| formula | case | method | remark | isotropic ⁹¹Zr hyperfine coupling a [MHz] |
|---|---|---|---|---|
| monoclinic zirconium dioxide | Ti–vacancy defect pair (Ti$_{\mathrm{Zr}}$–V$_{\mathrm{O}}$), charge +1, spin 1/2, on the O site with 3 Zr at a mean 2.09 Å, about C1 symmetry, nucleus: Zr with 7 O at 2.07 to 2.31 Å, 3.34 Å from the atom with the most spin | r2SCAN on HSE06 geometries | hardly checked against measurements for such a metal; the isotropic part is numerically unsure by about 3 MHz; the isotropic part lacks core polarization; in a test radical the isotropic part was over 25% off the all-electron value | -6.43 |